Computed values

CoPSe [Pbca] by r2SCAN => C44 88.8 GPa, C55 101 GPa, C66 105 GPa
CdZn3Se4 [P-43m] by r2SCAN => C11 81.7 GPa, C12 51.0 GPa, C44 34.1 GPa
Ba₂Co(BO₃)₂ [C2/m] by r2SCAN+U => C44 38.8 GPa, C55 18.4 GPa, C66 26.3 GPa, C15 8.4 GPa, C25 3.9 GPa, C35 20.8 GPa
NbRuRhIr [Pmmm] by r2SCAN => C11 445 GPa, C12 235 GPa, C13 226 GPa, C22 460 GPa, C23 202 GPa, C33 478 GPa
Cu₅Si₂S₇ [Cc] by r2SCAN => C11 137 GPa, C12 59.6 GPa, C13 74.9 GPa, C22 133 GPa, C23 59.9 GPa, C33 131 GPa
Sr2CaP2 [Cmc21] by r2SCAN+rVV10 => C11 85.7 GPa, C12 27.7 GPa, C13 28.5 GPa, C22 69.2 GPa, C23 29.7 GPa, C33 52.3 GPa
BaPdAg₂In [Imm2] by r2SCAN => C11 70.4 GPa, C12 35.4 GPa, C13 58.1 GPa, C22 72.0 GPa, C23 55.3 GPa, C33 84.2 GPa
Ba₂MgS₃ [Pnma] by r2SCAN+rVV10 => C11 85.9 GPa, C12 25.1 GPa, C13 27.1 GPa, C22 82.1 GPa, C23 35.0 GPa, C33 85.0 GPa
CaAuF₆ [P1̄] by r2SCAN => C11 81.7 GPa, C12 11.1 GPa, C13 30.6 GPa, C22 61.8 GPa, C23 48.6 GPa, C33 80.9 GPa
C₁₆H₁₂O [P1̄] by r2SCAN+rVV10 => C24 -0.1 GPa, C25 -0.2 GPa, C26 3.5 GPa, C34 -1.3 GPa, C35 1.1 GPa, C36 0.9 GPa
Ru2GeP [P21/c] by r2SCAN => C44 98.8 GPa, C55 124 GPa, C66 122 GPa, C15 3.8 GPa, C25 0.1 GPa, C35 -0.8 GPa
La3Al2CrO9 [P-3m1] by r2SCAN+U => C11 390 GPa, C12 121 GPa, C13 115 GPa, C33 398 GPa, C44 130 GPa, C14 8.1 GPa
MnCo [Pm-3m] by r2SCAN => C11 321 GPa, C12 147 GPa, C44 141 GPa
AgBSe2 [C2/m] by r2SCAN+rVV10 => C44 4.2 GPa, C55 6.8 GPa, C66 15.4 GPa, C15 -2.8 GPa, C25 -5.2 GPa, C35 -5.6 GPa
Ba₂SrAg₃O₆ [P4/mmm] by r2SCAN => C11 180 GPa, C12 51.4 GPa, C13 43.8 GPa, C33 111 GPa, C44 14.1 GPa, C66 43.6 GPa
Ca₄NiCo₃Si₈O₂₄ [P1] by r2SCAN+U => C44 55.7 GPa, C55 67.1 GPa, C66 66.7 GPa, C14 -7.4 GPa, C15 -31.2 GPa, C16 32.9 GPa
monoclinic YbNbO₄ by r2SCAN => C44 52.8 GPa, C55 94.7 GPa, C66 59.4 GPa, C15 23.3 GPa, C25 -5.3 GPa, C35 -26.7 GPa
Ca₄RuN₄ [P1̄] by r2SCAN => C45 -8.2 GPa, C46 -0.8 GPa, C56 5.2 GPa
FePt [C2/m] by r2SCAN => C11 343 GPa, C12 114 GPa, C13 154 GPa, C22 364 GPa, C23 149 GPa, C33 320 GPa
perovskite LuMnO₃ by r2SCAN+U => C11 265 GPa, C12 167 GPa, C13 108 GPa, C22 283 GPa, C23 128 GPa, C33 290 GPa
BaYCoMnO₅ [Cm] by r2SCAN+U => C11 344 GPa, C12 90.3 GPa, C13 70.4 GPa, C22 344 GPa, C23 66.2 GPa, C33 187 GPa
FeRh₄Zn₂Sn [P4/mmm] by r2SCAN => C11 334 GPa, C12 113 GPa, C13 154 GPa, C33 298 GPa, C44 112 GPa, C66 67.5 GPa
Ta₂VSe₄S₂ [R3m] by r2SCAN+rVV10 => C11 167 GPa, C12 50.4 GPa, C13 10.1 GPa, C33 50.2 GPa, C44 10.2 GPa, C14 0.7 GPa
K₂Cu(SO₄)₂·6H₂O [P2₁/c] by r2SCAN => C44 10.6 GPa, C55 18.4 GPa, C66 9.7 GPa, C15 -5.9 GPa, C25 1.8 GPa, C35 -1.9 GPa
CsRbCO₃ [C2/c] by r2SCAN => C44 -0.4 GPa, C55 5.5 GPa, C66 21.3 GPa, C15 -6.8 GPa, C25 -3.9 GPa, C35 0.0 GPa
DyRh2Si2 [I4/mmm] by r2SCAN => C11 277 GPa, C12 137 GPa, C13 101 GPa, C33 278 GPa, C44 98.1 GPa, C66 135 GPa
Li₂InGaTe₄ [I4̄] by r2SCAN+rVV10 => C11 39.9 GPa, C12 20.9 GPa, C13 25.9 GPa, C33 42.2 GPa, C44 19.0 GPa, C66 14.7 GPa
Ca3YTi4O12 [Pm] by r2SCAN+U => C46 0.9 GPa
Hf2BC [Cmcm] by r2SCAN => C44 148 GPa, C55 209 GPa, C66 164 GPa
frolovite (Ca[B(OH)₄]₂) by r2SCAN+rVV10 => C44 22.7 GPa, C55 27.4 GPa, C66 49.2 GPa, C14 -3.5 GPa, C15 0.6 GPa, C16 5.9 GPa
TiAuGaAl [Pmmm] by r2SCAN => C11 207 GPa, C12 103 GPa, C13 90.3 GPa, C22 213 GPa, C23 105 GPa, C33 198 GPa
TiRh₆In₅ [Cmmm] by r2SCAN => C44 89.1 GPa, C55 85.7 GPa, C66 81.5 GPa